DD-PBE0 on HSE06 geometries run on α-quartz GeO2 in P3121, Y substituting for Ge paired with N substituting for O, charge +1, spin 1/2, about C1 symmetry (remark: a lower, rearranged state exists) finished: net spin on all the Ge atoms = 0.00 electrons, net spin on all the N atoms = 0.70 electrons, net spin on all the O atoms = 0.29 electrons, net spin on all the Y atoms = 0.00 electrons